Simulation summary

BaSbTe3 (space group P2_1/c)
functional: DFT-r2SCAN
K_0: 23 GPa